DFT results

We ran r2SCAN meta-GGA on the (01-1) facet of Sr8InSn7O24 (space group No. 2) and found that its surface energy is 1.4 J/m².
When ReNiSiP (space group No. 186) is calculated with r2SCAN meta-GGA, the density is 9.47 g/cm^3, the E_compound − E_competing phases is 129 meV atom⁻¹, the E_coh per atom is 5.40 eV per atom and the electronic density of states at the Fermi level N(E_F) is 0.33 per eV per atom.
We ran r²SCANh on Pb15PdZr4Ti12O48 (space group No. 8) and found that its atomic volume is 13 Å^3/atom.
We ran r2SCAN meta-GGA on Fe5Ni4 (space group C2/m) and found that its density is 8.38 g/cm^3, its E_compound − E_competing phases is 76 meV atom⁻¹, its E_coh per atom is 4.68 eV per atom and its electronic density of states at the Fermi level N(E_F) is 0.69 per eV per atom.
When AlSi4C4N (space group No. 156) is calculated with r2SCAN meta-GGA, the density is 3.23 g/cm^3, the E_compound − E_competing phases is 26 meV atom⁻¹ and the E_coh per atom is 6.29 eV per atom.
When TiFeB6 (space group No. 31) is calculated with r2SCAN meta-GGA, the net magnetization is 0.0 μ_B/atom.
We ran r2SCAN meta-GGA on the (02-21) facet of Si2AsH4 (space group No. 148) and found that its ionisation energy is 5.7 eV.
We ran r2SCAN meta-GGA on a neutral V_N center in MnSiN2 (space group No. 33) (nitrogen-rich environment) and found that its formation energy is 4.4 eV.
When the (40-1) facet of As2Se2S (space group No. 12) is calculated with r²SCAN+D4, the surface energy is 0.2 J/m².
When the (0001) facet of Sc2MgN (space group No. 194) is calculated with r2SCAN meta-GGA, the surface energy is 1.1 J/m².
We ran r2SCAN meta-GGA on TiGeF6 (space group No. 146) and found that its formation enthalpy is -3.1 eV per atom.
When Y4AlO6(AsO4) (space group No. 9) is calculated with r2SCAN meta-GGA, the modulus of rigidity is 53 GPa and the Young's modulus of elasticity is 131 GPa.
We ran r²SCAN+rVV10 on CrV5F24 (space group P-1) (remark: the magnetic order is undecided) and found that its largest atomic magnetic moment is 1.62 Bohr magnetons.
We ran r2SCAN meta-GGA on AlSiCN (space group No. 31) and found that its B_0 is 218 GPa.
When Be3GePN5 (space group No. 5) is calculated with r2SCAN meta-GGA, the density is 4.00 g/cm^3, the E_compound − E_competing phases is 18 meV atom⁻¹ and the E_coh per atom is 5.25 eV per atom.
We ran r2SCAN meta-GGA on Zr13N15 (space group No. 2) and found that its atomic volume is 13 Å^3/atom.
We ran HSE06 hybrid DFT on MgZnAs2 (space group No. 29) and found that its theoretical bandgap energy is 1.3 eV.
When Ba3Si2O7 (space group No. 167) is calculated with r2SCAN meta-GGA, the density is 4.52 g/cm^3, the E_compound − E_competing phases is 88 meV atom⁻¹ and the E_coh per atom is 6.11 eV per atom.
When the (021) facet of LaI2Cl (space group No. 63) is calculated with r²SCAN+rVV10, the surface energy is 0.2 J/m².
When AlF3 (space group No. 65) is calculated with r2SCAN meta-GGA, the net magnetization is 0.0 μ_B/atom.
When Zn5O2F6 (space group P4332) is calculated with HSE06 hybrid DFT, the theoretical bandgap energy is 4.0 eV.
We ran r2SCAN meta-GGA on Ta3Co4Si4 (space group No. 71) and found that its atomic volume is 13 Å^3/atom.
We ran derived from HSE06, and from the study of doping limits (r²SCAN, against HSE06's band edges) on LiCuAl2Ge4N8 (space group No. 1) and found that its separation of the n-type and p-type Fermi-level pinning energies is 0.92 eV.
When K4Zn5W6O25 (space group R3) is calculated with HSE06 hybrid DFT, the theoretical bandgap energy is 5.2 eV.
When Ca2As2O7 (space group P-1) is calculated with an optimally tuned hybrid (PBE-based), the tuned fraction of short-range exact exchange is 30.3 % and the ⟨r²⟩ − ⟨r⟩² of the Wannier function used for tuning is 0.92 Å².
We ran r2SCAN meta-GGA on TaPd7Al12 (space group P3m1) (no spin) and found that its atomic volume is 16 Å^3/atom.
When NaY2O2 (space group No. 139) is calculated with r²SCAN+rVV10 (remark: the magnetic order is undecided), the net magnetization is 0.2 μ_B/atom.
When Rb2CuVSe4 (space group No. 70) is calculated with HSE06 hybrid DFT, the theoretical direct gap E_g^dir is 2.20 eV.
We ran r2SCAN meta-GGA on Al(IO3)3 (space group P63) and found that its formation enthalpy is -0.9 eV per atom.
When HgCd15Ge16N32 (space group No. 1) is calculated with r²SCANh, the theoretical bandgap energy is 2.0 eV.
We ran r²SCAN+rVV10 on Bi2V4O13 (space group No. 36) and found that its density is 6.09 g/cm^3, its E_compound − E_competing phases is 84 meV atom⁻¹ and its E_coh per atom is 5.44 eV per atom.
We ran G0W0 with spin-orbit coupling on Zn5In4As4Te5 (space group No. 44) and found that its theoretical bandgap energy is 1.1 eV.